Measurements on PuS (Fm-3m) find a bulk modulus of 119 GPa. CsCl-type plutonium monosulphide was studied in r2SCAN meta-GGA, where its bulk modulus K equals 90 GPa.
Within DFT (PBEsol), Pb2Sn2HgS5 [R3m] is found to have a formation energy per atom of -0.41 eV per atom.
Within r2SCAN meta-GGA, AlAsGa3P2Sb [P1, #1] (under 2 GPa pressure) is found to have a V/N of 22.3 Å³ per atom.
In experiments on BaSnO3 (Pm-3m), the electron mass is 0.4 m_e (film, 298 K, La-doped, epitaxial on (001) SrTiO3, from thermopower vs carrier density). Within WC, cubic barium metastannate is found to have an electron effective mass m* of 0.14 m0.